Simulation summary

TiC (Fm3̄m), bound Cl–vacancy pair, with the vacancy on the Ti site,, Cl adjacent to 5 Ti and 6 C, with off-site displacement of host C
functional: RPBE on rescaled r²SCAN geometries
remark: not checked against measurements; the lowest interstitial has a host atom off its site, which may take a high barrier to reach; the lone vacancy reconstructs, with host C displaced off the lattice sites
interstitial Cl–vacancy binding energy without zero-point correction (positive = attractive): 3.63 eV
Cl–vacancy binding energy (relative to interstitial Cl, positive for attraction, with r2SCAN ZPE correction): 3.63 eV

amorphous In-Ga oxide (In:Ga = 3:1), O atom (bonded to 3 In and 1 Ga; 3.23 Å from the defect) at an O vacancy holding one H (charge +1; as H on metal; the missing O was bonded to 4 In; nearest metals In at 2.2 Å, In at 2.3 Å, In at 2.3 Å, In at 2.4 Å and In at 3.6 Å)
functional: HSE06 on r²SCAN geometries
remark: such values missed their lab check; a learned potential made the glass
oxygen-17 quadrupolar coupling C_Q: -1.95 MHz

ScAl (Pm3̄m), isolated 2.39 nm thick (110) slab, conduction along [001] at 300 K, 10 atomic planes thick
functional: RPBE on rescaled r²SCAN geometries
remark: not checked against measurements
ballistic conductance divided by width (Gb/W): 11.9 G₀/nm
area-specific ballistic conductance G_bal/A: 0.381 ×10¹⁵ S/m²
area-normalized ballistic conductance relative to bulk: 1.00
ratio of electrical conductivity to that of the bulk for a common constant relaxation time: 0.902

diamond cubic Si (Fd3̄m), B(Si)-N(Si), spin state with total moment 0 μB for defect charge 0 and 1 μB for defect charge -1
functional: HSE
transition level ε(−/0) measured from the VBM: 0.98 eV
transition level ε(−/0) measured down from the CBM: 0.16 eV

amorphous multicomponent oxide with In, Ga and Zn cations in a mole ratio of 5:1:6, O atom (bonded to 2 In and 2 Zn at 1.94 to 2.25 Å), defect-free, melt-quenched sample 7
functional: LAK on r²SCAN geometries
remark: such values missed their lab check; a learned potential made the glass
oxygen-17 quadrupolar coupling C_Q: -3.16 MHz

α-cristobalite SiO₂(101) surface with 4.9 single silanols/nm², etch step (*O)3SiF + H2O(g) → (*O)2SiF(OH) + *OH (H2O breaking the Si-O back bond; biaxially strained by +2%), simulation cell of 1.70 nm²
functional: rev-vdW-DF2//r²SCAN+rVV10
remark: r2SCAN+rVV10 missed its lab check on barriers; a higher saddle may lie on the way
activation barrier relative to the adsorbed reactants: 1.58 eV
ETS (relative to separated reactants): 0.92 eV
backward activation energy Ea,b: 0.58 eV

a-InGaZnO₄ at a low density of 4.75 g/cm³, O atom (neighbours Ga at 1.87 Å (which has 4 O), In at 2.09 Å (6 O), In at 2.12 Å (5 O)), pristine structure from quench run 5, 1 eV line broadening, absolute energy scale set by the measured peak of ZnO
functional: r²SCAN with half a core hole
remark: such values missed their lab check; a learned potential made the glass
X-ray absorption onset E_onset at the O K edge (0.25 Mb criterion): 531.53 eV
spectral centroid Ec of the oxygen K-edge absorption in the range 528 to 548 eV: 538.83 eV
O K-edge XAS peak position (1st of 4 peaks): 533.2 eV
energy of the 2nd of 4 maxima in the oxygen K-edge X-ray absorption spectrum: 536.0 eV
energy of the 3rd of 4 peaks in the O K-edge XAS spectrum: 538.1 eV
photon energy of the 4th of 4 absorption maxima at the oxygen K edge: 546.6 eV

amorphous multicomponent oxide with In, Ga and Zn cations in a mole ratio of 10:1:1, O atom (bonded to 3 In and 1 Zn; 3.76 Å from the defect) at interstitial H (charge -1; as H on metal; nearest metals Zn at 1.9 Å, Ga at 2.0 Å, In at 2.1 Å, In at 3.1 Å and In at 3.1 Å)
functional: HSE06 on r²SCAN geometries
remark: such values missed their lab check; a learned potential made the glass; usually not the lowest form at this charge
oxygen-17 quadrupolar coupling C_Q: -1.97 MHz

Pca2₁ HfO₂ with 12.5% Sc on cation sites, compensated by vacancies on 3.12% of O sites, Hf₂₈Sc₄O₆₂ SQS (one configuration), (001) film strained biaxially by -2%, collective polarization reversal, anions crossing the cation planes, Pbcm-mediated
functional: GGA-PBEsol
remark: not checked against measurements; includes an atom's hop to another site
transition-state energy for polarization switching, relative to the initial polar state: 148.8 meV per formula unit
ΔE between final and initial polarization states, E_final − E_initial, with dopants kept on their original sites: 6.5 meV per formula unit
ferroelectric polarization Ps along c, half of the total reversal 2P_s: 71.1 μC/cm2

gaseous PtCpMe3, name: (cyclopentadienyl)trimethylplatinum
functional: G0W0@ωB97X-D3(BJ)//ωB97X-D3(BJ)
remark: not checked against measurements
binding energy of occupied level 13 counted down from the HOMO, degenerate levels counted once: 18.3 eV
binding energy of occupied level 14 counted down from the HOMO, degenerate levels counted once: 21.2 eV
binding energy of occupied level 15 counted down from the HOMO, degenerate levels counted once: 22.0 eV
binding energy of occupied level 16 counted down from the HOMO, degenerate levels counted once: 22.8 eV
binding energy of occupied level 17 counted down from the HOMO, degenerate levels counted once: 27.3 eV

the aqueous cleavage of the Zn-O bond of Zn(OH)(H2O)2-OIn(OH)2(H2O) (a cluster model of an oxide of In, Ga, Zn or Sn, such as IGZO or ITO) by water, 3 further explicit waters, in pure water, hydrolysis
functional: LC-ωPBE-D3(BJ)/SMD//B3LYP-D4
remark: this method missed its lab check; includes the metal's uptake of water; the metal may hold too few waters; forms with a further bridge, which can be much lower, were left out
Gibbs free energy of the reactant complex relative to the separated reactants at 25 °C: -14.4 kJ mol⁻¹
relative Gibbs free energy of the Zn–O cleavage TS at 25 °C (separated reactants = 0): 28.9 kJ mol⁻¹
G(product complex) − G(separated reactants) at 25 °C: 5.7 kJ mol⁻¹

SiH3N(CH3)2 adsorbed on Si-terminated tetragonal WSi2(112) precovered with 4.8 CH3 per nm², 1.24 nm² cell
functional: rev-vdW-DF2
remark: this method missed its lab check on clean surfaces; it binds differently on the clean surface
ΔE_ads relative to the clean surface (positive = weaker adsorption): 1.01 eV